Crystal & Space group & Case & Functional & Remark & Result \\
\hline
gaseous HfCpBr3 & - & name: tribromo(cyclopentadienyl)hafnium & ωB97M-V without VV10//ωB97X-D3(BJ) & not checked against measurements & mean static electronic polarizability volume α′ 22.6 Å³ \\
the reaction CH3C(CH2)CH3* → CH3C(CH2)CH2* + H* on Al-terminated θ-CuAl2(001) & - & - & RPBE//rev-vdW-DF2 & not checked against measurements & ΔEr (each adsorbed species calculated separately) 0.20 eV \\
SiF(OH) → SiF + OH (gas phase) & - & - & ωB97M-V//ωB97X-D3(BJ) & not checked against measurements & dissociation energy at 0 K 5.56 eV \\
amorphous oxide of In and Zn in the atomic ratio 1:5 & - & In atom (bonded to 5 O; to 6 O without the defect; 3.34 Å from the defect) at interstitial H (charge -1; as a hydroxyl; nearest metals Zn at 2.4 Å, Zn at 2.5 Å, Zn at 2.5 Å, Zn at 2.5 Å and Zn at 2.6 Å) & LAK on r2SCAN geometries & such values missed their lab check, which had only other elements; a learned potential made the glass; it may ionize in a larger cell; metals trap two of the electrons, and in HSE06 such forms are almost never as stable as charge +1 & ¹¹⁵In C_Q 116 MHz \\
the gas-phase reaction Pb(NMe2)4 → Pb(NMe2)3 + NMe2 & - & - & a collision-limit estimate on r2SCAN-D4//PBE0-D3(BJ) & not checked against measurements; at the collision or kT/h limit & upper-bound log10 k(p→∞) at 200 °C, with k in s⁻¹ 13.0; upper-bound log10 k(p→∞) at 300 °C, with k in s⁻¹ 13.1; upper-bound log10 k(p→∞) at 400 °C, with k in s⁻¹ 13.1 \\
zinc blende Al₀.₇₅Sc₀.₂₅N doped with 33.3% Ga on the cation sites & - & zero stress, one Al₂₀Ga₁₆Sc₁₂N₄₈ special quasirandom structure (SQS) & r2SCAN+rVV10 & not checked against measurements & energy difference from the wurtzite phase, E − E_wurtzite 77.6 meV per formula unit \\
SiC & P63mc & B on Si's site at the Si core of the basal 90° Shockley partial, 4H polytype, Burgers vector 1/3⟨1-100⟩, line along ⟨11-20⟩, glide plane (0001), core structure: glide set, with the double-period reconstruction, one defect per 12.3 Å of line & r2SCAN meta-GGA & this method missed its lab check in Si & binding energy to the dislocation (positive = attractive) at a Fermi level 0.48 eV above the VBM 2.45 eV; binding energy to the dislocation (positive = attractive) at a Fermi level 2.4 eV above the VBM 0.61 eV \\
amorphous oxide of In and Ga in the atomic ratio 1:2 & - & O atom (bonded to 2 In and 2 Ga; 3.98 Å from the defect) at interstitial H (charge -1; as H on metal; nearest metals Ga at 1.8 Å, In at 1.9 Å, In at 2.7 Å, Ga at 2.9 Å and Ga at 3.4 Å) & r2SCAN meta-GGA & such values missed their lab check; a learned potential made the glass; usually not the lowest form at this charge & ¹⁷O QCC (C_Q) 1.79 MHz; EFG tensor asymmetry 0.55 \\
free-standing rock-salt (Fm-3m) MgO(110) slab with 10 cation layers & - & 2×2 slab model with a 50 Å² cross section, 5 HF added to each of its two faces & one-shot HSE06 on r2SCAN+rVV10 orbitals and geometries & not checked against measurements; some molecules are loosely bound and turn easily; sensitive to the arrangement of H; the k-mesh can miss a band edge & electron affinity from the bulk CBM, averaged over both surfaces 2.08 eV \\
Σ19 (532)[-111] symmetric tilt grain boundary in L12 Al3Sc & - & - & RPBE & not checked against measurements & EGB 0.933 J/m² \\
ionization of [Co(H₂PO₄)(H₂O)₅]²⁺ in water to H⁺ and the conjugate base [Co(HPO₄)(H₂O)₅]⁺ & - & ligand, in any protonation state: phosphate & ωB97M-V/SMD//B3LYP-D4 with no outer waters and a literature proton hydration energy & this method missed its lab check; the method's mean absolute error on like measurements is 4.1 log units & −log₁₀ Ka (T = 25 °C) -3.1; standard Gibbs free energy of reaction at 25 °C -17.8 kJ mol⁻¹ \\
O-covered Ir(111) (0.25 ML, fcc sites, 2×2) & - & surface Ir atom (bonded to 9 Ir, and to S of the adsorbate; 1.1 Å below the adsorbate-free surface's top heavy atom) beside reacted SF4 (split into F2OS (with O from the slab, on Ir) and 2 × F (on Ir)), adsorbed at a surface density of 0.98 × 10¹⁴ per cm² & RPBE ΔSCF on r2SCAN+rVV10 geometries & its lab check passed, but had no case like this; other products may be lower & binding energy Eb of the iridium 4f7/2 level with respect to the Fermi energy after calibration to one experimental line 60.81 eV; iridium 4f7/2 core-electron binding energy shift (ΔCEBE) from the same level in the substrate 0.00 eV \\
amorphous In-Ga-Zn oxide (In:Ga:Zn = 1:2:1) & - & In atom (neighbours O at 2.13, 2.13, 2.21, 2.21, 2.27 and 2.32 Å; nearest metal Ga at 3.04 Å; 3.41 Å from the defect) at an O vacancy (charge +1; the missing O was bonded to 1 In, 1 Ga and 1 Zn; nearest metals Ga at 1.9 Å, Zn at 2.0 Å, In at 2.6 Å, In at 3.1 Å and Ga at 3.4 Å) & r2SCAN meta-GGA & not checked against measurements; a learned potential made the glass; this method's Ga and In couplings were 30 to 70% too small in two measured radicals; the isotropic part lacks core polarization; this form is never the stable one in HSE06 & ¹¹⁵In hyperfine tensor average (Axx + Ayy + Azz)/3 72.9 MHz; ¹¹⁵In HFCC (smallest-magnitude principal component) 72.7 MHz; principal value of A(¹¹⁵In) with the second-largest magnitude 73.0 MHz; ¹¹⁵In hyperfine interaction along the principal axis of strongest coupling 73.1 MHz \\
β-Si₃N₄ & No. 176 & Si-site Y (Y(Si)), M_tot = 2 μ_B at q = +1, M_tot = 1 μ_B at q = 0 & HISS + one-dimensional multiphonon theory with HSE06 coupling & it has rearranged away from the named sites; such values missed their lab check badly, and real capture can be far faster & direct NMP hole capture cross section, 300 K, charge state 0 1.1e-15 cm² \\
pair of neutral Ge and La atoms in vacuum & - & energies in the center-of-mass system, collision at zero impact parameter, lowest state found & scalar-relativistic ωB97M-V & not checked against measurements & minimum approach distance at an energy of 1 eV 1.979 Å; minimum approach distance at an energy of 3 eV 1.887 Å; minimum approach distance at an energy of 10 eV 1.704 Å; minimum approach distance at an energy of 30 eV 1.471 Å; minimum approach distance at an energy of 100 eV 1.174 Å; minimum approach distance at an energy of 300 eV 0.909 Å \\
antipolar orthorhombic HfO₂ (space group Pbca) in which tantalum substitutes for 3.12% of the cations and nitrogen for 1.56% of the anions & - & zero stress, one Hf₃₁TaO₆₃N special quasirandom structure (SQS) & HSE06 on r2SCAN+rVV10 geometries & not checked against measurements & calculated E_gap (counting any defect levels) 5.26 eV \\
post-reactive complex for VOCl₃ + BH₃ → VH(O)Cl₂ + BH₂Cl (ligand exchange, gas phase) & - & spin multiplicity 1 & r2SCAN-D4//ωB97X-D3(BJ) & not checked against measurements & relative enthalpy at 298 K (vs. separated reactants) -66.1 kJ mol⁻¹ \\
Th at the Ir/TiN coincidence phase boundary with (111) planes facing each other and Ti-terminated TiN & - & 1.02 nm² of interface per solute atom, surface cell ratio 16:13, relative rotation 13.9°, residual TiN strain 0.8% / 0.8% & DFT (PBEsol) & the same calculation in r2SCAN missed its lab check; an idealized interface, with no sites tried inside the TiN; the conductor would break within itself first & change in Griffith work of interfacial separation per solute atom (Rice-Wang, negative if embrittling), solute on the TiN fracture surface 0.46 eV \\
the gas-phase protolysis NbF5 + CH3CH(CH3)OH → Nb(CH3CH(CH3)O)F4 + HF & - & - & CCSD(T)//ωB97X-D3(BJ) & the same calculation in ωB97M-V missed its lab check on transition metals' reaction enthalpies & H(products) − H(reactants) at 298 K -14.0 kJ mol⁻¹ \\
hydroxylated α-cristobalite SiO₂(101) (single silanols, 4.9 OH/nm²) & - & band of the O-H stretch of OH bonded to Si (one mode per cell) at the reacting site after the step O-HfCl3* + NH3 → O-HfCl2(NH2)* + HCl (earlier: HfCl4 binds at O-H and loses Cl as HCl), in-plane cell area of 1.6 nm² & rev-vdW-DF2 & such values missed their lab check in r2SCAN+rVV10; the product may have lower forms & harmonic normal-mode frequency 3680 cm⁻¹ \\
NiHCl → NiH + Cl (gas phase) & - & - & PBE0-D3(BJ)//ωB97X-D3(BJ) & not checked against measurements & dissociation energy at 0 K 3.48 eV \\
capacitor at V = 0 (film: wurtzite AlN (0001), both electrodes: NiSi₂ (001) with Ni termination) & - & 8-cation-layer film, CaF2-type NiSi₂ strained to the film lattice, abrupt monodomain model & LDA on r2SCAN+rVV10 geometries & the same calculation in r2SCAN+rVV10 missed its lab check; an electrode reconstructed; includes any change in the interface's bonding & Φn(P away from electrode) − Φn(P toward electrode) 0.70 eV \\
aqueous peracetic acid oxidation of the Si-Ge bond in a Si(OSiH₃)₃-GeH₃ cluster representing SiGe with a native oxide layer & - & 3 extra explicit H2O, [etchant] = 1 M, multistep oxidation pathway & LC-ωPBE-D3(BJ)/SMD//B3LYP-D4 & this method missed its lab check; in ωB97M-V/SMD it lies below a neighboring minimum, so is no barrier from that side & activation free energy ΔG‡ from the isolated reactants to TS1 at 25 °C (H transfer with formation of the Si-O bond) 65.4 kJ mol⁻¹ \\
BF3 adsorbed on fluorinated wurtzite ZnO(10-10), with 11.9 F per nm² & - & coverage 0.75 per nm², intact & r2SCAN+rVV10 & not checked against measurements; the surface is metastable, as it has a lower form & adsorption energy, defined as E(adsorbate/surface) − E(surface) − E(free adsorbate) -1.31 eV \\